Simulation summary

InGaZnO4 (R3m) with Te on 11.1% of the Ga sites (1.4×10²¹ cm⁻³), crystal with Ga and Zn in separate layers, periodic array of neutral dopants, at the undoped r2SCAN lattice, third-lowest competing form, site symmetry m
functional: r2SCAN
remark: not checked against measurements
energy relative to the preferred form with site symmetry m: 0.47 eV
average distance from Te to its nearest neighbors: 2.080 Å
shortest nearest-neighbour bond length at the tellurium atom: 2.056 Å
maximum nearest-neighbor (NN) distance d_max of Te: 2.102 Å
magnitude of the Te off-centring from the lattice site: 0.04 Å